{"formula": "ScAl", "sg": "Pm-3m", "case": "Sc on Al's site", "xc": "PBEsol", "remark": "it's magnetic in only some functionals", "local magnetic moment of the Sc defect atom, positive when parallel to the cell's total moment [μB]": 0.00}